First-principles data

Formula, Symmetry, Method, Mixing energy relative to In5P3Sb2 and Al5P3Sb2 in the Cm structure [meV/atom]
In3Al2P3Sb2, "Cm, #8", r²SCAN, 10.83